* hcp Au [P63/mmc], (0001) surface, 12.0 Å film: DFT-PBEsol average nearest-neighbor distance ⟨dNN⟩ 2.865 Å, z_max − z_min of the slab's atomic positions 9.598 Å, smallest interatomic separation 2.865 Å
* InScO3 (11-20) [P3m1], 10.1 Å film: DFT-r2SCAN average nearest-neighbor distance ⟨dNN⟩ 2.060 Å, z_max − z_min of the slab's atomic positions 8.784 Å, smallest interatomic separation 1.901 Å
* TaNbO5 (100) [Pmn21], 7.6 Å film: DFT (LDA) average nearest-neighbor distance ⟨dNN⟩ 1.868 Å, z_max − z_min of the slab's atomic positions 6.243 Å, smallest interatomic separation 1.838 Å
* AgO, (101)-cut slab, about 8 Å thick, with Se for the outermost O: DFT-PBEsol average nearest-neighbor distance ⟨dNN⟩ 2.134 Å, thickness d from the bottommost to the topmost atom 8.548 Å, nearest-neighbour separation between a substitutional atom and the host film 2.416 Å
* ordered Hf0.75Zr0.25 (11-20) [P-6m2], 6.4 Å film: DFT-PBE average nearest-neighbor distance ⟨dNN⟩ 3.025 Å, z_max − z_min of the slab's atomic positions 4.538 Å, smallest interatomic separation 3.012 Å
* Cu (110) [Fm-3m], 7.6 Å film: DFT-PBEsol average nearest-neighbor distance ⟨dNN⟩ 2.464 Å, z_max − z_min of the slab's atomic positions 6.156 Å, smallest interatomic separation 2.463 Å
* ordered In0.75Ga0.25Se0.75Te0.125S0.125, ultrathin sheet: DFT-r2SCAN average nearest-neighbor distance ⟨dNN⟩ 2.568 Å, thickness d from the bottommost to the topmost atom 5.398 Å, a-axis lattice constant 7.952 Å, length of lattice vector b 13.83 Å, mean interatomic distance between sulfur and its 3 nearest neighbouring atoms 2.458 Å, mean interatomic distance between tellurium and its 3 nearest neighbouring atoms 2.733 Å
* HfZrCN (11-20) [P3m1], 8.0 Å film: DFT-PBE average nearest-neighbor distance ⟨dNN⟩ 2.181 Å, z_max − z_min of the slab's atomic positions 6.410 Å, smallest interatomic separation 2.091 Å
* ordered LiTa0.5Nb0.5O3 (11-20) [R-3], 10.3 Å film: DFT-r2SCAN average nearest-neighbor distance ⟨dNN⟩ 1.885 Å, z_max − z_min of the slab's atomic positions 9.749 Å, smallest interatomic separation 1.763 Å
* ZrO2, (010) film, about 8 Å thick, with Sn for the outermost Zr: DFT-PBE average nearest-neighbor distance ⟨dNN⟩ 2.027 Å, thickness d from the bottommost to the topmost atom 7.011 Å, nearest-neighbour separation between a substitutional atom and the host film 1.935 Å
* Ta2NbC3 (010) [Immm], 6.7 Å film: DFT-PBEsol average nearest-neighbor distance ⟨dNN⟩ 2.149 Å, z_max − z_min of the slab's atomic positions 4.634 Å, smallest interatomic separation 2.073 Å
* bcc W (110), 9.0 Å film: DFT-PBE average nearest-neighbor distance ⟨dNN⟩ 2.695 Å, z_max − z_min of the slab's atomic positions 6.609 Å, smallest interatomic separation 2.695 Å
* RuCoGa2 (110) [P4/mmm], 6.2 Å film: DFT (LDA) average nearest-neighbor distance ⟨dNN⟩ 2.451 Å, z_max − z_min of the slab's atomic positions 4.318 Å, smallest interatomic separation 2.363 Å
* ordered Al0.5Ga0.5N (100) [Pca21], 8.2 Å film: DFT-PBE average nearest-neighbor distance ⟨dNN⟩ 1.848 Å, z_max − z_min of the slab's atomic positions 6.347 Å, smallest interatomic separation 1.775 Å
* Au2Ag (11-20) [P-3m1], 7.2 Å film: DFT-PBEsol average nearest-neighbor distance ⟨dNN⟩ 2.781 Å, z_max − z_min of the slab's atomic positions 5.674 Å, smallest interatomic separation 2.762 Å
* ferroelectric LiNbO3 [R3c], (11-20) surface, 5.1 Å film: DFT-r2SCAN average nearest-neighbor distance ⟨dNN⟩ 1.851 Å, z_max − z_min of the slab's atomic positions 4.754 Å, smallest interatomic separation 1.781 Å
* Fe (111) [Im-3m], 12.7 Å film: DFT (LDA) average nearest-neighbor distance ⟨dNN⟩ 2.307 Å, z_max − z_min of the slab's atomic positions 11.54 Å, smallest interatomic separation 2.241 Å
* CrB-type ZrNi (001), 4.0 Å film: DFT-PBEsol average nearest-neighbor distance ⟨dNN⟩ 2.465 Å, z_max − z_min of the slab's atomic positions 1.819 Å, smallest interatomic separation 2.465 Å
* ScY2AlO6 [P-6m2], (11-20) surface, 3.5 Å film: DFT-r2SCAN average nearest-neighbor distance ⟨dNN⟩ 1.947 Å, z_max − z_min of the slab's atomic positions 2.286 Å, smallest interatomic separation 1.773 Å
* In2AlAs3 (100) [I-4m2], 10.5 Å film: DFT-r2SCAN average nearest-neighbor distance ⟨dNN⟩ 2.540 Å, z_max − z_min of the slab's atomic positions 9.055 Å, smallest interatomic separation 2.425 Å
* Zr, (0001) film, about 8 Å thick, with Fe for the outermost Zr: DFT-PBE average nearest-neighbor distance ⟨dNN⟩ 2.578 Å, thickness d from the bottommost to the topmost atom 4.858 Å, nearest-neighbour separation between a substitutional atom and the host film 2.429 Å
* mohite (Cu2SnS3), (010)-oriented surface, 17.1 Å film: DFT-PBEsol average nearest-neighbor distance ⟨dNN⟩ 2.280 Å, z_max − z_min of the slab's atomic positions 15.59 Å, smallest interatomic separation 2.190 Å
* Mg2Ag (001) [I4/mmm], 20.2 Å film: DFT-PBEsol average nearest-neighbor distance ⟨dNN⟩ 2.817 Å, z_max − z_min of the slab's atomic positions 18.68 Å, smallest interatomic separation 2.795 Å
* Nb2AsP [Imm2], (100) surface, 8.5 Å film: DFT-PBE average nearest-neighbor distance ⟨dNN⟩ 2.499 Å, z_max − z_min of the slab's atomic positions 7.006 Å, smallest interatomic separation 2.365 Å